Calculations on Na4CuPu3S8 (R-3m) with DFT (r2SCAN) yield a computed whole band gap of the insulating spin of 2.16 eV.
With r²SCAN+U, we obtain for Zn2CrO4 (Imma) a computed whole band gap of the insulating spin of 3.09 eV.
Calculations on CsCu2PuCl8 (P-3m1) with r²SCAN+rVV10 yield a computed whole band gap of the insulating spin of 2.07 eV.